Computed values

Crystal & Symmetry & Case & Functional & Remark & Result \\
\hline
SrAuSn & P63/mmc & - & PBEsol & doubtful: it relaxed to a cell whose proportions differ from the given one's by over 8% & out-of-plane (c-axis) ρλ product 9.893 10⁻¹⁶ Ω m² \\
SrMgIrGa & No. 160 & - & r2SCAN & - & out-of-plane (c-axis) ρλ product 60.07 10⁻¹⁶ Ω m² \\
VNb₂ & No. 139 & using the VW₂ cell parameters & PBEsol & - & out-of-plane (c-axis) ρλ product 4.840 10⁻¹⁶ Ω m² \\
TaAu2Cu & P4mm & - & r2SCAN & - & out-of-plane (c-axis) ρλ product 15.26 10⁻¹⁶ Ω m² \\
PtRh & P4/mmm & - & r2SCAN & - & out-of-plane (c-axis) ρλ product 3.211 10⁻¹⁶ Ω m² \\
SrCdAgSn₂ & No. 119 & - & r2SCAN & - & out-of-plane (c-axis) ρλ product 31.24 10⁻¹⁶ Ω m² \\
BaAgAu₂Zn & No. 119 & - & r2SCAN & - & out-of-plane (c-axis) ρλ product 15.04 10⁻¹⁶ Ω m² \\
ScNb₄Cu & No. 123 & - & PBEsol & - & out-of-plane (c-axis) ρλ product 19.41 10⁻¹⁶ Ω m² \\
CaGa₄ & No. 139 & - & r2SCAN & - & out-of-plane (c-axis) ρλ product 54.48 10⁻¹⁶ Ω m² \\
Hf₂V₃Ag & No. 166 & - & r2SCAN & - & out-of-plane (c-axis) ρλ product 12.86 10⁻¹⁶ Ω m² \\
SrMgIn2Zn2 & P-3m1 & - & r2SCAN & - & out-of-plane (c-axis) ρλ product 21.86 10⁻¹⁶ Ω m² \\
NbTa2C2 & R-3m & - & r2SCAN & - & out-of-plane (c-axis) ρλ product 9.516 10⁻¹⁶ Ω m² \\
MoAl2 & Pmmn & - & PBEsol & - & out-of-plane (c-axis) ρλ product 76.59 10⁻¹⁶ Ω m² \\
Pd₄GeSi & No. 99 & using the Ni₄GeSi cell parameters & r2SCAN & - & out-of-plane (c-axis) ρλ product 35.45 10⁻¹⁶ Ω m² \\
CaRu3B2 & P6/mmm & on the lattice of CaCo3B2 & PBEsol & - & out-of-plane (c-axis) ρλ product 4.085 10⁻¹⁶ Ω m² \\
ScTiSi & No. 129 & - & r2SCAN & - & out-of-plane (c-axis) ρλ product 41.93 10⁻¹⁶ Ω m² \\
CuSn₂Sb & No. 166 & - & r2SCAN & - & out-of-plane (c-axis) ρλ product 7.019 10⁻¹⁶ Ω m² \\
SrPdGe3 & I4mm & - & PBEsol & - & out-of-plane (c-axis) ρλ product 20.37 10⁻¹⁶ Ω m² \\
BaPtZnGa₂ & No. 119 & - & r2SCAN & - & out-of-plane (c-axis) ρλ product 22.89 10⁻¹⁶ Ω m² \\
Al₂B & No. 166 & - & r2SCAN+D3(BJ) & - & out-of-plane (c-axis) ρλ product 7.356 10⁻¹⁶ Ω m² \\
CaScNi₂As₂ & No. 164 & - & r2SCAN & - & out-of-plane (c-axis) ρλ product 70.70 10⁻¹⁶ Ω m² \\
MoTa₂W₃ & No. 164 & - & r2SCAN & - & out-of-plane (c-axis) ρλ product 9.082 10⁻¹⁶ Ω m² \\
NiAl4 & R-3m & - & BEEF-vdW & - & out-of-plane (c-axis) ρλ product 7.435 10⁻¹⁶ Ω m² \\
YMo₅ & No. 123 & - & r2SCAN & - & out-of-plane (c-axis) ρλ product 19.53 10⁻¹⁶ Ω m² \\
Sc₃Zn₂Cd & No. 123 & - & r2SCAN & - & out-of-plane (c-axis) ρλ product 13.26 10⁻¹⁶ Ω m² \\
Sc2O & I41/amd & - & r2SCAN & - & out-of-plane (c-axis) ρλ product 20.64 10⁻¹⁶ Ω m² \\
Zr₄SeS & No. 187 & - & PBEsol & - & out-of-plane (c-axis) ρλ product 31.38 10⁻¹⁶ Ω m²; isotropic Poisson ratio (VRH) 0.285; polycrystalline longitudinal elastic wave velocity v_l 5.619 km s⁻¹; aggregate shear-wave velocity V_S 3.081 km s⁻¹; θ_D^el 374.1 K \\
Ba₂SrInC & No. 123 & using the Ba₂SrInO cell parameters & PBEsol & - & out-of-plane (c-axis) ρλ product 10.58 10⁻¹⁶ Ω m² \\
ZrRh₂ & No. 194 & using the NbRh₂ cell parameters & r2SCAN & - & out-of-plane (c-axis) ρλ product 9.842 10⁻¹⁶ Ω m² \\
BaSrCu₂Si₂ & No. 164 & - & r2SCAN & - & out-of-plane (c-axis) ρλ product 70.57 10⁻¹⁶ Ω m² \\
BaRuTe & No. 187 & - & PBEsol & - & out-of-plane (c-axis) ρλ product 224.0 10⁻¹⁶ Ω m² \\
BaZn₂GeAl & No. 107 & using the BaZn₂GeSi cell parameters & PBEsol & - & out-of-plane (c-axis) ρλ product 15.61 10⁻¹⁶ Ω m² \\